Calculated properties

| crystal | case | method | remark | E_th (thermochemical, 0 K) [eV] |
|---|---|---|---|---|
| EI fragmentation CH2(SiH3)2 + e⁻ → [SiH3]⁺ + CH2SiH3 + 2e⁻ (gas phase) | parent molecule: 1,3-disilapropane | r2SCAN-D4//ωB97X-D3(BJ) | not checked against measurements | 11.75 |
| gas-phase dissociative ionization e⁻ + BMeCl2 → BMeCl⁺ + Cl + 2 e⁻ | - | PBE0-D3(BJ)//ωB97X-D3(BJ) | not checked against measurements | 11.90 |
| gas-phase reaction e + IrFCl → IrCl + F⁺ + 2e | - | ωB97M-V//ωB97X-D3(BJ) | not checked against measurements | 22.05 |
| dissociative attachment of a free electron to an isolated AgO molecule to form Ag⁻ and O | - | r2SCAN-D4//ωB97X-D3(BJ) | not checked against measurements | 0.97 |
| gas-phase dissociative electron attachment e⁻ + MoCp2Cl2 → MoCpCl2 + Cp⁻ | - | ωB97M-V//ωB97X-D3(BJ) | not checked against measurements | 0.76 |
| polar dissociation of an isolated GaCl2(NH3) molecule to GaCl2⁻ and NH3⁺ by electron impact | - | B2GP-PLYP-D3(BJ)//ωB97X-D3(BJ) | not checked against measurements | 7.95 |
| gas-phase ion-pair formation e⁻ + GaMe2(NHtBu) → GaMe2⁻ + NHtBu⁺ (rearranged) + e⁻ | - | B2GP-PLYP-D3(BJ)//ωB97X-D3(BJ) | not checked against measurements | 7.74 |
| the gas-phase ion-pair formation e⁻ + SiMe(OEt)2 → SiMe(OEt)⁺ + OEt⁻ + e⁻ | - | B2GP-PLYP-D3(BJ)//ωB97X-D3(BJ) | not checked against measurements | 9.47 |
| dissociative electron attachment to gas-phase AlCl(OSiH3) producing AlCl⁻ and SiH3O | - | PBE0-D3(BJ)//ωB97X-D3(BJ) | not checked against measurements | 3.38 |
| gas-phase dissociative ionization e⁻ + SnMe3 → SnMe2⁺ + CH3 + 2 e⁻ | - | PBE0-D3(BJ)//ωB97X-D3(BJ) | not checked against measurements | 9.26 |
| EI fragmentation SiH3(SH) + e⁻ → [SH]⁺ + SiH3 + 2e⁻ (gas phase) | - | ωB97M-V//ωB97X-D3(BJ) | not checked against measurements | 14.15 |
| gas-phase negative ion formation via e⁻ + SnH3(NiPr2) → SnH2(NiPr2)⁻ + H | - | B2GP-PLYP-D3(BJ)//ωB97X-D3(BJ) | not checked against measurements | 1.09 |